- Ir(Me-amd)(CO)2* → Ir(CH3NC(CH3)NCH2)(CO)2* + H* on Ir(111) with 7.4 O nm⁻² preadsorbed, 1.61 nm² cell, Me-amd: N,N'-dimethylacetamidinate: rev-vdW-DF2 (remark: this method missed its lab check on clean surfaces' barriers) reaction barrier measured from the adsorbed reactant 0.63 eV, transition-state energy referenced to the vapour-phase reactant -1.64 eV, transition-state energy relative to that on the clean surface, both referenced to the gas phase 1.28 eV
- the reaction HCOOH* → HCOO* + H* on Mo(110) precovered with 10.7 CO per nm², 1.12 nm² cell: optB88-vdW//rev-vdW-DF2 (remark: the same calculation in rev-vdW-DF2 missed its lab check on clean surfaces' barriers) reaction barrier measured from the adsorbed reactant 0.83 eV, reverse activation energy relative to the separately adsorbed products 1.72 eV, transition-state energy relative to that on the clean surface, both referenced to the gas phase 1.20 eV
- reaction Al(CH3)2Cl* → Al(CH3)Cl* + CH3* on the Al/Co termination of CoAl(110) precovered by PF3 at 3.3 per nm², 0.91 nm² cell: r²SCAN+rVV10//rev-vdW-DF2 (remark: the same calculation in rev-vdW-DF2 missed its lab check on clean surfaces' barriers; an adsorbate has partly split; the slab's lower magnetic state isn't used) reaction barrier measured from the adsorbed reactant 0.22 eV
- CH3CHCH2N(CH3)CH3* → CH3CHCHN(CH3)CH3* + H* on θ-CuAl2(101) (Al/Cu-terminated): optB88-vdW//rev-vdW-DF2 (remark: the same calculation in rev-vdW-DF2 missed its lab check) reaction barrier measured from the adsorbed reactant 1.17 eV
- dissociation of adsorbed RuF5 into adsorbed RuF4 and F on the Ru-covered, Al-terminated RuAl(100) surface (22.3 Ru nm⁻²), 1.07 nm² cell: r²SCAN+rVV10//rev-vdW-DF2 (remark: the same calculation in rev-vdW-DF2 missed its lab check on clean surfaces' barriers; the layer rearranges into a lower form than its reference; an adsorbed state may be short-lived; it may split as it lands; the layer has a lower arrangement that the search missed; may include the slab's own magnetism; counts from the reactant's rearranged layer; the layer is metastable; further bonds break past the saddle) reaction barrier measured from the adsorbed reactant 0.88 eV
- reaction Rh(EtCp)(chd)* → Rh(EtCp)* + chd* on Rh(100), chd: 1,3-cyclohexadiene: RPBE//rev-vdW-DF2 (remark: the path may rise further; only an estimate, as no saddle converged; the reactant is unbound in this method, so this means little) reaction barrier measured from the adsorbed reactant 0.30 eV
- reaction Ru(Me-amd)2(CO)2* → Ru(Me-amd)2(CO)* + CO* on Ru(0001) precovered with 3.8 NH per nm², 1.59 nm² cell, Me-amd: N,N'-dimethylacetamidinate: RPBE//rev-vdW-DF2 (remark: the reactant is unbound in this method, so this means little) reaction barrier measured from the adsorbed reactant 0.36 eV
- SiH2Cl2(ad) → SiH2Cl(ad) + Cl(ad) on Ni/Si-terminated NiSi(111) precovered with CO at 8.6 × 10¹⁴ cm⁻², 1.16 nm² cell: rev-vdW-DF2 (remark: this method missed its lab check on clean surfaces' barriers; the surface itself rearranges; the barrier may be too high, as the path starts above the reactants' lowest state; the layer rearranges into a higher form than its reference, and a lower one may exist) reaction barrier measured from the adsorbed reactant 2.98 eV
- reaction SiH3N(CH3)2* → SiH2N(CH3)2* + H* on Si-terminated NbSi2(10-12) precovered with 3.9 CH3O per nm², 1.53 nm² cell: r²SCAN+rVV10//rev-vdW-DF2 (remark: the same calculation in rev-vdW-DF2 missed its lab check on clean surfaces' barriers; an adsorbed state may be short-lived; the layer rearranges into a higher form than its reference, and a lower one may exist) reaction barrier measured from the adsorbed reactant 0.01 eV
- the reaction Mo(C6H6)2* → Mo(cyclo[CCHCHCHCHCH])(C6H6)* + H* on Si-terminated tetragonal MoSi2(112) precovered with 3.6 N(CH3)2 per nm², 1.65 nm² cell: optB88-vdW//rev-vdW-DF2 (remark: the same calculation in rev-vdW-DF2 missed its lab check on clean surfaces' barriers; the surface itself rearranges) reaction barrier measured from the adsorbed reactant 1.54 eV, transition-state energy referenced to the vapour-phase reactant 0.60 eV
- TaBr* dissociation to Ta* + Br* on Al-terminated Al3Ta(110) at a preadsorbed C density of 9.3 nm⁻², 1.4 nm² cell: RPBE//rev-vdW-DF2 (remark: the surface itself rearranges; an adsorbed state may be short-lived; the layer has a lower arrangement that the search missed; the search may have missed a lower arrangement of the layer; may include a further rebuilding of the surface) reaction barrier measured from the adsorbed reactant 1.34 eV
- reaction Hf(N(CH3)2)4(NH)* → Hf(HN(CH3)2)(N(CH3)2)3N* on Hf/N-terminated HfN(100): rev-vdW-DF2 (remark: this method missed its lab check) reaction barrier measured from the adsorbed reactant 1.54 eV
- reaction Ni(CH2CHCH2)(Cp)* → Ni(Cp)* + CH2CHCH2* on Ni-terminated δ-Ni2Si(100) (axes b < a < c) precovered with 4.8 I per nm², 1.05 nm² cell: optB88-vdW//rev-vdW-DF2 (remark: the same calculation in rev-vdW-DF2 missed its lab check on clean surfaces' barriers; a lower path may have been missed; DFT didn't follow the whole path) reaction barrier measured from the adsorbed reactant 1.21 eV, transition-state energy referenced to the vapour-phase reactant 0.16 eV
- the reaction Al(iPr-amd)I* → AlI* + iPr-amd* on Al-terminated Ni2Al3(10-11), iPr-amd: N,N'-diisopropylacetamidinate: rev-vdW-DF2 (remark: this method missed its lab check) reaction barrier measured from the adsorbed reactant 1.54 eV
- the reaction C2H2* → 2 CH* on Si/Ti-terminated C54-TiSi2(131) (axes a < b < c): rev-vdW-DF2 (remark: this method missed its lab check) reaction barrier measured from the adsorbed reactant 1.14 eV, transition-state energy referenced to the vapour-phase reactant -1.75 eV